First-principles data

compound & symmetry & system & method & remark & energy of substitution [eV] \\
\hline
3R-GaSe & - & zirconium incorporated on the gallium sublattice (site 1 of 2), 1 in 14 & r2SCAN+D3(BJ) & - & 0.82 \\
trigonal AlCuNiZr & P-3m1, no. 164 & mercury incorporated on the aluminum sublattice (next to 6 Ni), 1 in 8 & r²SCAN & - & 1.72 \\
tetragonal IrTa4 & I4/m, no. 87 & cobalt incorporated on the iridium sublattice, 1 in 5 & OFR2 & doubtful: it includes the strain energy of another functional's geometry & 1.54 \\
orthorhombic In3Sr5 & Fmmm, no. 69 & cadmium incorporated on the indium sublattice (site 1 of 3), 1 in 12 & HSE & - & 0.57 \\
monoclinic Ge2Sb4S3Te5 & Cm, no. 8 & bromine incorporated on the sulfur sublattice (site 1 of 3), 1 in 9 & LDA & doubtful: it includes the strain energy of another functional's geometry & 0.29 \\
triclinic Ga7P2As3Sb2 & P1, no. 1 & beryllium incorporated on the gallium sublattice (site 7 of 7), 1 in 14 & HSE & doubtful: it includes the strain energy of another functional's geometry & 0.70 \\
RhPd2Cu5 & Fmmm & Zn substituting for Rh, 1 in 4 & MACE-MPA-0 (machine-learned potential) & - & -0.75 \\
ScAg2In & Fm-3m & Cu substituting for Ag, 1 in 16 & r2SCAN+SOC & doubtful: it includes the strain energy of another functional's geometry & 0.09 \\
tetragonal RhPdBaGe2 & I-4m2, no. 119 & silver incorporated on the palladium sublattice, 1 in 5 & PET-MAD-S 1.6 (machine-learned potential) & - & 1.49 \\
tetragonal AgRbC2 & P4/mmm, no. 123 & nitrogen incorporated on the carbon sublattice, 1 in 16 & HSE & doubtful: it includes the strain energy of another functional's geometry & -0.28 \\
trigonal ordered CdSe0.5Te0.5 & P3m1, no. 156 & magnesium incorporated on the cadmium sublattice (next to 1 Se and 3 Te), 1 in 16 & r2SCAN+D3(BJ)-ATM & doubtful: it includes the strain energy of another functional's geometry & -1.14 \\
monoclinic AlGaCaS4 & C2/c, no. 15 & cobalt incorporated on the gallium sublattice, 1 in 6 & GGA-PBEsol & - & 2.16 \\
orthorhombic Ag3PSe4 & Pmn2_1, no. 31 & ruthenium incorporated on the phosphorus sublattice, 1 in 4 & PET-OMat-S (machine-learned potential) & - & 0.94 \\
tetragonal InPd6La & P4/mmm, no. 123 & tin incorporated on the indium sublattice, 1 in 4 & GGA-PBEsol & - & -0.39 \\
HfTi5N4O6 & Cm & S substituting for N (site 1 of 4), 1 in 12 & SevenNet-0 (machine-learned potential) & - & 0.89 \\
orthorhombic ordered Sn0.2Si0.8 & Imm2, no. 44 & lead incorporated on the tin sublattice, 1 in 10 & LDA & doubtful: it includes the strain energy of another functional's geometry & 0.79 \\